DFT results

Compound; Symmetry; Functional; Result
Be2Zn2TeSe3; Pm; r2SCAN meta-GGA; "average distance from Te to its 4 nearest neighbors 2.493 Å; average distance from Se to its 4 nearest neighbors 2.373 Å"
HgCu2SiSTe3; Cm, No. 8; r2SCAN meta-GGA; average distance from Te to its 4 nearest neighbors 2.635 Å
Cd3MgTeS3; Cm, No. 8; HSE06 hybrid DFT; "average distance from Te to its 4 nearest neighbors 2.780 Å; average distance from S to its 4 nearest neighbors 2.544 Å"
ZnCu2GeTeS3; Cm, No. 8; r2SCAN meta-GGA; "average distance from Te to its 4 nearest neighbors 2.570 Å; average distance from S to its 4 nearest neighbors 2.313 Å"
Zn4HgTeS4; P1, No. 1; DFT (PBEsol); average distance from Te to its 4 nearest neighbors 2.628 Å
Cd5MgS4Te2; Cm, No. 8; HSE06 hybrid DFT; average distance from Te to its 4 nearest neighbors 2.795 Å
Zn3Mg3S2TeSe3; Cm, No. 8; r2SCAN meta-GGA; "average distance from Te to its 4 nearest neighbors 2.630 Å; average distance from Se to its 4 nearest neighbors 2.539 Å"
Zn3MgTe2SSe; Amm2, No. 38; r2SCAN meta-GGA; average distance from Te to its 4 nearest neighbors 2.648 Å